DFT results

| formula | space group | system | method | remark | workfunction [eV] |
|---|---|---|---|---|---|
| YMnFeGe2(100) | I-4m2 | film thickness 7.8 Å | r2SCAN | - | 4.11 |
| Ag5Cu4(010) | Fmm2 | film thickness 11.8 Å | HSE12 | - | 4.14 |
| Mn3Ga4(0001) | R-3m | film thickness 19.5 Å | PBEsol | - | 4.57 |
| Nb8Ru | - | (101) slab, slab thickness ca. 9 Å, Miller indices {310} in the underlying cubic lattice, Zr substitution at the outermost Nb positions | PBEsol | - | 3.37 |
| SrCd2 | - | (110) slab, ca. 11 Å thick, outermost cadmium exchanged for zinc | r2SCAN | - | 3.08 |
| CoCuSn4(101) | P4/mmm | film thickness 10.8 Å | HSE06 | doubtful: the cells may be in different spin or electronic states, so their differences needn't come from the stated change | 4.41 |
| Ta2AlC MAX phase(10-10) | P63/mmc | film thickness 8.0 Å | PBEsol | - | 4.28 |
| Mg3ZrAu2 | Pmc21 | (110) surface, 12.1 Å film | PBEsol | - | 4.03 |
| PtPdTe3S | - | two-dimensional crystal | rVV10 | doubtful | 4.51 |
| Ti4WRu3(110) | P4/mmm | film thickness 10.8 Å | r2SCAN | - | 4.53 |
| Ti5NbCo4 | P4/mmm | (110) surface, 6.3 Å film | optB88-vdW | - | 3.76 |
| LiGaSi | F-43m | (110) surface, 16.4 Å film | HSE06 | - | 4.12 |